Relaxed structures from a DFT study of Zr on Si's site at the 30° Shockley partial in Si (Fd-3m)

They can include metastable forms and reference structures, such as a clean host or a free molecule. Learned potentials proposed many of the starting structures, and made any amorphous part.

The defect in the perfect supercell (Si575Zr, charge +2), relaxed in r2SCAN:
576
Lattice="20.0042 -18.8602 0 20.0042 18.8602 0 0 0 15.3993" pbc="T T T"
Si 35.582 -3.922 -0.001
Si 4.447 -3.145 -0.001
Si 17.779 -0.785 -0.001
Si 0.008 0.004 -0.001
Si 13.334 -0.005 -0.001
Si 13.334 2.352 0.001
Si 20.001 2.358 0.001
Si 8.887 3.131 -0.001
Si 15.557 3.136 0.004
Si 15.56 5.492 0.012
Si 22.224 5.501 0.003
Si 11.109 6.264 0.002
Si 17.781 6.281 0.009
Si 24.446 6.287 -0.001
Si 11.111 8.622 -0.001
Si 17.786 8.638 0.013
Si 24.447 8.644 0.002
Si 13.358 9.337 0.047
Si 20.006 9.429 0.009
Si 26.669 9.431 -0.001
Si 13.522 11.654 0.011
Si 20.011 11.785 0.012
Si 26.669 11.787 0
Si 15.652 12.581 0.046
Si 22.231 12.573 0.005
Si 22.229 14.93 0.001
Si 17.799 15.725 0.001
Si 18.893 -15.715 1.922
Si 18.888 -13.358 1.921
Si 25.555 -13.365 1.922
Si 14.446 -12.569 1.921
Si 21.111 -12.575 1.921
Si 14.443 -10.212 1.921
Si 21.106 -10.218 1.92
Si 27.776 -10.229 1.923
Si 9.997 -9.429 1.923
Si 16.666 -9.428 1.921
Si 23.329 -9.436 1.92
Si 9.997 -7.072 1.923
Si 16.665 -7.071 1.92
Si 23.33 -7.08 1.909
Si 30.016 -7.099 1.901
Si 12.22 -6.287 1.922
Si 18.887 -6.284 1.919
Si 25.557 -6.289 1.914
Si 5.556 -3.931 1.925
Si 12.222 -3.93 1.922
Si 18.889 -3.927 1.92
Si 25.563 -3.934 1.899
Si 32.255 -3.932 1.898
Si 27.792 -3.151 1.909
Si 7.778 -3.147 1.923
Si 14.445 -3.144 1.922
Si 21.111 -3.141 1.917
Si 34.475 -3.136 1.919
Si 1.115 -0.784 1.924
Si 7.777 -0.79 1.923
Si 14.445 -0.788 1.924
Si 21.111 -0.784 1.92
Si 27.788 -0.788 1.899
Si 34.459 -0.777 1.923
Si 3.337 -0.001 1.923
Si 10 -0.007 1.923
Si 16.667 -0.001 1.925
Si 23.333 0.003 1.917
Si 30.006 0.002 1.913
Si 36.683 0.005 1.922
Si 9.999 2.349 1.924
Si 3.332 2.356 1.922
Si 16.668 2.356 1.931
Si 23.334 2.36 1.922
Si 30.009 2.366 1.909
Si 36.675 2.363 1.921
Si 5.555 3.138 1.922
Si 12.221 3.132 1.927
Si 18.889 3.142 1.928
Si 25.556 3.145 1.918
Si 32.23 3.152 1.92
Si 12.223 5.488 1.93
Si 18.891 5.499 1.935
Si 25.557 5.503 1.923
Si 32.227 5.509 1.92
Si 7.776 6.274 1.922
Si 21.112 6.286 1.93
Si 27.778 6.29 1.921
Si 21.114 8.643 1.935
Si 27.779 8.647 1.924
Si 10.001 9.402 1.92
Si 16.68 9.42 1.944
Si 23.336 9.43 1.929
Si 23.337 11.786 1.932
Si 25.559 12.573 1.927
Si 18.903 14.933 1.93
Si 21.123 15.72 1.927
Si 32.278 -6.324 1.977
Si 14.454 6.249 1.951
Si 14.472 8.596 1.972
Si 16.721 11.777 1.971
Si 18.928 12.576 1.951
Si 20.003 -16.501 3.847
Si 22.226 -15.718 3.847
Si 15.556 -13.355 3.845
Si 22.222 -13.361 3.846
Si 17.779 -12.571 3.846
Si 24.445 -12.579 3.846
Si 11.11 -10.213 3.846
Si 17.776 -10.215 3.845
Si 24.442 -10.222 3.843
Si 13.332 -9.428 3.846
Si 19.998 -9.43 3.844
Si 26.666 -9.44 3.845
Si 13.332 -7.071 3.846
Si 20.001 -7.073 3.84
Si 26.675 -7.084 3.828
Si 8.886 -6.287 3.85
Si 15.554 -6.285 3.845
Si 22.225 -6.286 3.838
Si 28.897 -6.283 3.83
Si 8.889 -3.931 3.848
Si 15.556 -3.928 3.846
Si 22.228 -3.93 3.835
Si 28.896 -3.932 3.833
Si 11.112 -3.146 3.848
Si 17.778 -3.14 3.846
Si 24.453 -3.144 3.832
Si 31.113 -3.149 3.829
Si 4.446 -0.787 3.849
Si 11.112 -0.79 3.848
Si 24.45 -0.787 3.835
Si 31.128 -0.786 3.828
Si 37.79 -0.781 3.849
Si 0.004 0.002 3.848
Si 6.668 -0.004 3.848
Si 13.334 -0.005 3.849
Si 20 0.002 3.847
Si 26.673 -0.005 3.833
Si 33.346 0.007 3.844
Si 6.665 2.353 3.848
Si 26.672 2.355 3.837
Si 33.341 2.365 3.844
Si 8.888 3.136 3.848
Si 22.222 3.145 3.849
Si 28.893 3.143 3.838
Si 35.564 3.148 3.846
Si 8.886 5.493 3.849
Si 28.893 5.503 3.841
Si 24.444 6.287 3.85
Si 31.114 6.29 3.845
Si 26.666 9.432 3.85
Si 35.571 -3.924 3.856
Si 4.447 -3.144 3.85
Si 17.777 -0.782 3.851
Si 13.334 2.352 3.853
Si 20 2.36 3.853
Si 15.558 3.132 3.863
Si 15.563 5.485 3.877
Si 22.222 5.503 3.855
Si 11.109 6.274 3.852
Si 17.78 6.282 3.864
Si 11.109 8.632 3.857
Si 17.785 8.639 3.872
Si 24.444 8.645 3.854
Si 13.335 9.402 3.873
Si 20.006 9.429 3.864
Si 13.379 11.756 3.916
Si 20.018 11.785 3.877
Si 26.666 11.788 3.853
Si 15.584 12.581 3.872
Si 22.236 12.574 3.864
Si 22.229 14.931 3.853
Si 17.79 15.722 3.851
Si 18.893 -15.715 5.771
Si 18.889 -13.358 5.77
Si 25.555 -13.364 5.771
Si 14.445 -12.57 5.77
Si 21.112 -12.574 5.77
Si 14.443 -10.213 5.77
Si 21.109 -10.217 5.768
Si 27.777 -10.225 5.77
Si 9.998 -9.428 5.771
Si 16.666 -9.428 5.769
Si 23.332 -9.433 5.767
Si 9.999 -7.072 5.772
Si 16.665 -7.072 5.767
Si 23.335 -7.077 5.759
Si 30.007 -7.084 5.756
Si 12.222 -6.286 5.771
Si 18.887 -6.285 5.764
Si 25.559 -6.288 5.754
Si 32.221 -6.283 5.816
Si 5.556 -3.931 5.775
Si 12.223 -3.93 5.772
Si 18.892 -3.929 5.766
Si 25.559 -3.932 5.758
Si 32.238 -3.929 5.755
Si 7.779 -3.146 5.774
Si 14.446 -3.144 5.772
Si 21.115 -3.142 5.763
Si 27.778 -3.141 5.76
Si 34.456 -3.136 5.774
Si 1.112 -0.785 5.774
Si 7.778 -0.789 5.773
Si 14.446 -0.787 5.774
Si 21.114 -0.785 5.767
Si 27.784 -0.785 5.758
Si 34.455 -0.779 5.77
Si 3.335 -0.001 5.773
Si 10.001 -0.004 5.773
Si 16.667 0.001 5.78
Si 23.336 0 5.763
Si 30.006 0 5.754
Si 36.678 0.005 5.772
Si 3.331 2.356 5.772
Si 9.999 2.353 5.774
Si 16.667 2.359 5.79
Si 23.336 2.357 5.769
Si 30.008 2.36 5.759
Si 36.674 2.362 5.771
Si 5.554 3.139 5.772
Si 12.221 3.138 5.777
Si 18.889 3.145 5.781
Si 25.558 3.142 5.764
Si 32.228 3.148 5.767
Si 12.22 5.495 5.78
Si 18.889 5.503 5.79
Si 25.559 5.5 5.77
Si 32.227 5.506 5.769
Si 7.774 6.279 5.772
Si 14.44 6.285 5.795
Si 21.111 6.287 5.783
Si 27.779 6.289 5.766
Si 14.445 8.645 5.812
Si 21.11 8.644 5.79
Si 27.78 8.646 5.771
Si 9.995 9.421 5.775
Si 16.665 9.431 5.796
Si 23.333 9.43 5.783
Si 16.667 11.786 5.811
Si 23.334 11.786 5.79
Si 18.89 12.577 5.794
Si 25.557 12.573 5.782
Si 18.894 14.934 5.779
Si 21.117 15.718 5.777
Si 20.003 -16.501 7.696
Si 22.225 -15.718 7.696
Si 15.556 -13.354 7.694
Si 22.221 -13.361 7.694
Si 17.778 -12.571 7.694
Si 24.444 -12.578 7.694
Si 11.11 -10.212 7.695
Si 17.776 -10.215 7.693
Si 24.441 -10.221 7.691
Si 13.333 -9.428 7.695
Si 19.998 -9.43 7.692
Si 26.663 -9.436 7.691
Si 13.334 -7.071 7.695
Si 19.994 -7.073 7.687
Si 26.663 -7.079 7.679
Si 8.89 -6.287 7.699
Si 15.557 -6.286 7.694
Si 22.214 -6.286 7.679
Si 28.882 -6.286 7.671
Si 8.89 -3.93 7.697
Si 15.558 -3.929 7.695
Si 22.222 -3.93 7.687
Si 28.893 -3.93 7.679
Si 35.565 -3.922 7.702
Si 4.446 -3.145 7.699
Si 11.113 -3.145 7.697
Si 17.781 -3.144 7.694
Si 24.444 -3.141 7.682
Si 31.111 -3.134 7.67
Si 4.445 -0.788 7.697
Si 11.112 -0.788 7.697
Si 17.782 -0.788 7.699
Si 24.446 -0.784 7.686
Si 31.119 -0.776 7.679
Si 37.788 -0.781 7.697
Si 0.002 0.002 7.697
Si 6.667 -0.004 7.697
Si 13.335 -0.003 7.699
Si 20.003 -0.001 7.695
Si 26.667 0.003 7.682
Si 33.341 0.009 7.691
Si 6.665 2.353 7.696
Si 13.333 2.355 7.701
Si 20.003 2.357 7.701
Si 26.67 2.361 7.688
Si 33.34 2.366 7.692
Si 8.887 3.137 7.698
Si 22.225 3.142 7.696
Si 35.563 3.149 7.694
Si 15.55 3.153 7.714
Si 28.889 3.153 7.68
Si 8.885 5.494 7.697
Si 15.547 5.519 7.727
Si 22.226 5.499 7.703
Si 28.892 5.509 7.689
Si 11.106 6.28 7.702
Si 17.772 6.293 7.717
Si 24.448 6.284 7.698
Si 31.115 6.292 7.693
Si 11.105 8.637 7.703
Si 24.448 8.642 7.702
Si 17.768 8.651 7.726
Si 13.32 9.438 7.738
Si 19.993 9.433 7.717
Si 26.67 9.429 7.698
Si 19.982 11.789 7.727
Si 26.673 11.786 7.701
Si 15.544 12.582 7.737
Si 22.213 12.574 7.714
Si 22.227 14.93 7.701
Si 17.783 15.722 7.702
Si 13.325 11.793 7.767
Si 18.893 -15.714 9.62
Si 18.888 -13.357 9.619
Si 25.553 -13.366 9.619
Si 14.446 -12.567 9.619
Si 21.11 -12.575 9.618
Si 14.444 -10.211 9.62
Si 21.105 -10.218 9.617
Si 27.772 -10.227 9.615
Si 9.999 -9.429 9.621
Si 16.667 -9.427 9.619
Si 23.327 -9.434 9.613
Si 29.992 -9.438 9.623
Si 10.001 -7.072 9.622
Si 16.667 -7.071 9.618
Si 23.313 -7.077 9.604
Si 29.991 -7.08 9.594
Si 12.223 -6.287 9.621
Si 18.889 -6.286 9.616
Si 25.527 -6.286 9.587
Si 5.556 -3.931 9.623
Si 12.224 -3.93 9.621
Si 18.891 -3.929 9.619
Si 25.552 -3.929 9.606
Si 32.229 -3.915 9.593
Si 7.779 -3.146 9.622
Si 14.447 -3.145 9.62
Si 21.113 -3.143 9.615
Si 27.773 -3.137 9.598
Si 34.452 -3.131 9.622
Si 1.113 -0.785 9.621
Si 7.778 -0.789 9.621
Si 14.447 -0.788 9.622
Si 21.114 -0.786 9.619
Si 27.779 -0.779 9.606
Si 34.455 -0.774 9.614
Si 3.335 -0.002 9.621
Si 10.001 -0.005 9.622
Si 16.668 -0.002 9.623
Si 23.335 0.001 9.614
Si 29.993 0.03 9.587
Si 36.678 0.008 9.62
Si 3.331 2.355 9.62
Si 9.999 2.351 9.622
Si 16.669 2.357 9.628
Si 23.337 2.358 9.62
Si 30.001 2.382 9.604
Si 36.674 2.365 9.619
Si 5.553 3.138 9.621
Si 12.221 3.136 9.625
Si 18.89 3.143 9.626
Si 25.558 3.143 9.616
Si 32.227 3.154 9.614
Si 12.219 5.493 9.626
Si 18.891 5.5 9.633
Si 25.56 5.501 9.622
Si 32.227 5.51 9.617
Si 7.771 6.277 9.62
Si 21.113 6.285 9.628
Si 27.781 6.288 9.618
Si 21.113 8.643 9.633
Si 27.782 8.645 9.622
Si 23.336 9.429 9.627
Si 23.337 11.786 9.629
Si 25.559 12.572 9.625
Si 18.896 14.935 9.625
Si 21.119 15.718 9.625
Si 32.199 -6.268 9.723
Si 14.427 6.311 9.66
Si 14.418 8.686 9.682
Si 16.648 9.443 9.659
Si 16.619 11.798 9.681
Si 18.86 12.58 9.659
Si 20.004 -16.499 11.545
Si 22.225 -15.719 11.545
Si 22.219 -13.362 11.543
Si 15.557 -13.35 11.544
Si 17.78 -12.569 11.544
Si 24.441 -12.582 11.543
Si 11.111 -10.212 11.546
Si 17.777 -10.212 11.544
Si 24.433 -10.225 11.538
Si 13.333 -9.428 11.545
Si 19.999 -9.429 11.543
Si 26.654 -9.444 11.534
Si 13.334 -7.071 11.546
Si 19.996 -7.072 11.542
Si 26.615 -7.086 11.508
Si 8.889 -6.288 11.547
Si 15.556 -6.286 11.544
Si 22.217 -6.285 11.535
Si 28.816 -6.281 11.471
Si 8.89 -3.931 11.547
Si 15.557 -3.929 11.545
Si 22.222 -3.929 11.54
Si 28.886 -3.924 11.521
Si 35.58 -3.914 11.54
Si 4.447 -3.146 11.548
Si 11.112 -3.146 11.546
Si 17.779 -3.143 11.544
Si 24.444 -3.14 11.532
Si 31.085 -3.072 11.471
Si 4.444 -0.789 11.546
Si 11.112 -0.789 11.547
Si 17.78 -0.786 11.547
Si 24.445 -0.783 11.539
Si 37.793 -0.775 11.544
Si 31.111 -0.728 11.508
Si 0.006 0.004 11.546
Si 6.667 -0.006 11.546
Si 13.334 -0.005 11.547
Si 20.002 0 11.544
Si 26.667 0.003 11.533
Si 33.346 0.02 11.534
Si 6.662 2.35 11.546
Si 13.334 2.352 11.549
Si 20.002 2.357 11.549
Si 26.67 2.361 11.542
Si 33.342 2.376 11.539
Si 8.886 3.131 11.546
Si 22.224 3.143 11.546
Si 28.89 3.152 11.536
Si 35.566 3.154 11.543
Si 8.88 5.486 11.544
Si 28.892 5.508 11.543
Si 11.105 6.264 11.55
Si 24.447 6.286 11.547
Si 31.115 6.291 11.544
Si 11.101 8.62 11.541
Si 26.67 9.43 11.548
Si 26.67 11.787 11.549
Si 22.229 14.93 11.549
Si 17.797 15.728 11.549
Si 15.556 3.138 11.553
Si 15.558 5.496 11.558
Si 22.225 5.5 11.551
Si 17.779 6.285 11.558
Si 17.78 8.642 11.564
Si 24.448 8.643 11.551
Si 20.003 9.429 11.558
Si 13.286 9.496 11.635
Si 20.006 11.786 11.558
Si 15.477 12.594 11.634
Si 22.228 12.573 11.553
Si 13.212 11.873 11.75
Si 29.926 -7.209 13.292
Si 32.331 -3.807 13.291
Si 25.538 -6.282 13.439
Si 27.776 -3.139 13.441
Si 29.993 0.02 13.439
Si 18.902 -15.704 13.47
Si 25.539 -13.382 13.469
Si 18.893 -13.35 13.47
Si 14.446 -12.568 13.47
Si 21.115 -12.571 13.47
Si 27.736 -10.268 13.46
Si 14.444 -10.212 13.47
Si 21.108 -10.215 13.468
Si 9.998 -9.429 13.471
Si 16.666 -9.428 13.47
Si 23.331 -9.433 13.465
Si 9.999 -7.072 13.472
Si 16.665 -7.071 13.47
Si 23.319 -7.077 13.463
Si 12.222 -6.287 13.471
Si 18.887 -6.285 13.468
Si 5.556 -3.931 13.473
Si 12.223 -3.93 13.471
Si 18.889 -3.928 13.469
Si 25.552 -3.926 13.46
Si 7.779 -3.146 13.472
Si 14.445 -3.145 13.471
Si 21.111 -3.141 13.465
Si 34.526 -3.07 13.467
Si 1.111 -0.787 13.472
Si 7.777 -0.79 13.472
Si 14.446 -0.788 13.472
Si 21.112 -0.784 13.469
Si 27.778 -0.779 13.46
Si 34.483 -0.726 13.46
Si 3.333 -0.006 13.472
Si 10 -0.006 13.472
Si 16.668 -0.002 13.473
Si 23.334 0.002 13.465
Si 36.704 0.033 13.47
Si 3.325 2.349 13.471
Si 9.998 2.35 13.472
Si 16.669 2.355 13.477
Si 23.335 2.359 13.471
Si 30.004 2.377 13.463
Si 36.685 2.383 13.469
Si 5.547 3.126 13.471
Si 12.222 3.132 13.475
Si 18.89 3.142 13.476
Si 25.556 3.145 13.467
Si 32.229 3.152 13.465
Si 12.222 5.489 13.475
Si 18.892 5.499 13.481
Si 25.558 5.503 13.472
Si 32.227 5.51 13.469
Si 7.757 6.245 13.47
Si 14.445 6.269 13.484
Si 21.113 6.286 13.477
Si 27.779 6.29 13.47
Si 14.454 8.625 13.487
Si 21.115 8.642 13.481
Si 27.78 8.647 13.473
Si 9.955 9.334 13.468
Si 16.672 9.426 13.491
Si 23.337 9.429 13.477
Si 16.688 11.783 13.487
Si 23.338 11.786 13.478
Si 18.906 12.576 13.484
Si 25.56 12.572 13.474
Si 18.9 14.932 13.474
Si 21.121 15.717 13.475
Zr 31.487 -5.763 14.757
Si 20.004 -16.499 15.397
Si 22.226 -15.719 15.397
Si 15.557 -13.35 15.395
Si 22.219 -13.362 15.396
Si 17.781 -12.569 15.395
Si 24.442 -12.584 15.396
Si 11.109 -10.212 15.396
Si 17.777 -10.213 15.395
Si 24.43 -10.226 15.393
Si 26.661 -9.466 15.392
Si 13.332 -9.428 15.396
Si 19.999 -9.428 15.394
Si 13.332 -7.071 15.396
Si 19.996 -7.072 15.393
Si 26.614 -7.112 15.363
Si 8.887 -6.287 15.398
Si 15.555 -6.286 15.395
Si 22.218 -6.285 15.389
Si 28.838 -6.329 15.363
Si 8.889 -3.931 15.397
Si 15.556 -3.929 15.396
Si 22.221 -3.928 15.39
Si 28.902 -3.935 15.357
Si 11.111 -3.146 15.397
Si 17.778 -3.142 15.395
Si 24.443 -3.14 15.384
Si 31.138 -3.077 15.359
Si 4.444 -0.789 15.397
Si 11.111 -0.789 15.397
Si 24.444 -0.783 15.389
Si 37.794 -0.777 15.397
Si 31.134 -0.717 15.362
Si 6.667 -0.006 15.397
Si 20.001 0.001 15.395
Si 26.666 0.004 15.385
Si 33.369 0.021 15.391
Si 6.663 2.35 15.397
Si 26.669 2.362 15.391
Si 33.343 2.379 15.393
Si 22.223 3.144 15.397
Si 28.889 3.15 15.39
Si 35.569 3.154 15.395
Si 8.883 5.487 15.397
Si 28.891 5.508 15.395
Si 31.114 6.291 15.395
